First-principles data

| crystal | symmetry | case | method | remark | result |
|---|---|---|---|---|---|
| Cu4Tl2KRbTe4 | C2/m, monoclinic | - | PBEsol | - | S-wave velocity of the polycrystalline material 1.687 km/s; elastic-constant Debye temperature T_D 185.1 K |
| Si3GeO8 | Pmmm | - | HSE06 | - | atomic volume 8.1 Å³/atom |
| CoTaGe | P4/nmm, tetragonal | uniaxial [001] strain of +0.75% | r2SCAN | - | minimum optical phonon frequency ω_min at the Γ point (imaginary modes negative) 91.26 cm^-1 |
| Cr3V5 | R32, rhombohedral | - | vdW-DF3-opt2 | - | average DOS within approximately ±0.4 eV of the Fermi level 1.210 states/eV per atom; mixing enthalpy (reference states: Cr and V, both in space group Pm-3n) -4.679 meV per atom |
| Cs2MoF5 | P4/mmm | +0.75% biaxial strain in the (001) plane | r2SCAN | not the ground state | max. atomic spin moment m_s 1.948 μB; E_strained − E_unstrained 0.294 meV per atom; average of the two in-plane principal stresses (tension taken as positive) 0.271 GPa |
| FePd2Pt | Fmmm | - | PBEsol+SOC | - | average DOS within approximately ±0.4 eV of the Fermi level 1.034 states/eV per atom; max. atomic spin moment m_s 3.189 μB; magnitude of the largest atomic orbital magnetic moment 0.084 μB |
| Ba2GeSe4 | P2_1/m, monoclinic | - | GLLB-SC | - | calculated band gap 2.75 eV |
| Rh2Ba2Si | R-3m, rhombohedral | - | PBEsol | - | ΔE_f -0.55 eV per atom |